## magnesium boronitride [P6₃/mmc, #194]
a fit to the RPA's screening (on r2SCAN's bands) results
range-separation parameter: 1.28 Å⁻¹

## La₂SiN₃ [Cmce, #64]
r²SCAN results
density: 6.44 g/cm³
energy relative to competing phases: 35 meV/atom
cohesive energy: 5.99 eV per atom
total density of states (TDOS) at EF: 0.31 per eV per atom

## Sc₅S₇ [C2/m, #12]
r²SCAN results
shear modulus: 47 GPa
modulus of elasticity: 121 GPa

## CeFe2Ga8 [Pbam]
r²SCAN results
calculated band gap: 0.00 eV

## SnTl₂Te₃(100) [Pnma, #62]
r²SCAN results
remark: perhaps lowered by a distortion
surface energy γ: 0.18 J/m^2

## pyroxene-type GaBiO₃
r²SCAN results
E_f: -1.67 eV per atom

## MnCuSr₂O₃S [P4/nmm, #129]
r²SCAN results
E_f: -2.23 eV per atom

## InCdAgSe₃(100) [Cm, #8]
r2SCAN+rVV10 results
remark: may be polar
surface energy γ: 0.52 J/m^2

## Ga₂Sr₂O₅ [Pbca, #61]
HSE results
calculated band gap: 4.83 eV

## hexagonal GaTe [P63/mmc]
HSE06 with spin-orbit coupling where it matters, at 300 K results
valence-band DOS effective mass md* from HSE06: 0.34 m0

## SrCrTeO6 [P312]
harmonic phonons in HSE06 (with PBEsol+U's Born charges) results
maximum phonon frequency (HSE06): 765 cm^-1
one-dimensional root-mean-square displacement of oxygen at 0 K (HSE06): 0.0556 Å
O mean force constant ⟨F⟩ from HSE06: 248 N/m
one-dimensional root-mean-square displacement of oxygen at 298 K (HSE06): 0.088 Å
HSE06 oxygen phonon band center: 472 cm^-1

## GaCaGe [P6₃/mmc, #194]
r²SCAN results
spin polarization of the current (negative for minority spin): 0.00 %
minimum plasma frequency over all directions: 1.82 eV
maximum plasma frequency over all directions: 2.99 eV
resistivity–mean free path product: 45.1 10⁻¹⁶ Ω m²
resistivity–mean free path product along the most favorable axis: 28.2 10⁻¹⁶ Ω m²
resistivity × electron MFP, worst axis: 64.4 10⁻¹⁶ Ω m²